Calculations on GeO₄Zn₂ in I4̄2d (no spin) with r2SCAN+U yield a ρ of 5.27 g/cm3. As measured, GeO4Zn2 (hexagonal, R-3) has a density of 4.82 g/cm³. Calculations on Ti10Cr2Mn5C2 in I4/mmm with DFT-r2SCAN yield a ρ of 5.68 g/cm3, an energy above the convex hull of competing phases of 38 meV/atom, a cohesive energy of 4.75 eV atom⁻¹ and a total density of states (TDOS) at EF of 0.79 per eV per atom. With r2SCAN+U, we obtain for BaCr₂O₅Pb in P2₁ a ρ of 6.38 g/cm3 and an energy above the convex hull of competing phases of 95 meV/atom. With r2SCAN+rVV10, we obtain for Cu₂O₄SnZn in P2/c a ρ of 6.35 g/cm3, an energy above the convex hull of competing phases of 49 meV/atom and a cohesive energy of 4.40 eV atom⁻¹. With r2SCAN+rVV10, we obtain for AsTe₃ in Ia3̄d a ρ of 6.67 g/cm3, an energy above the convex hull of competing phases of 100 meV/atom, a cohesive energy of 2.55 eV atom⁻¹ and a total density of states (TDOS) at EF of 0.51 per eV per atom. With r2SCAN+U, we obtain for CrO₇V₃ in P1̄ a ρ of 4.75 g/cm3 and an energy above the convex hull of competing phases of 12 meV/atom. With r2SCAN+rVV10, we obtain for Al₂CoSe₄ in P4̄2c a ρ of 4.37 g/cm3, an energy above the convex hull of competing phases of 4 meV/atom and a cohesive energy of 4.12 eV atom⁻¹. With DFT-r2SCAN, we obtain for Mn₃Pb in Cmcm a ρ of 8.52 g/cm3, an energy above the convex hull of competing phases of 134 meV/atom, a cohesive energy of 2.99 eV atom⁻¹ and a total density of states (TDOS) at EF of 0.59 per eV per atom.